DFT results

At the PBEsol level, BaB2SiO6 (space group R-3) shows a hole mass (harmonic mean over directions) of 5.952 m_e, a shear modulus (Hill average) of 57.38 GPa, a Young's modulus (Hill average) of 149.9 GPa, an elastic constant C11 of 325.3 GPa and an elastic constant C12 of 77.81 GPa. At the PBEsol level, CsKAsF$_6$ (space group P3m1, No. 156) shows a bulk modulus of 12 GPa.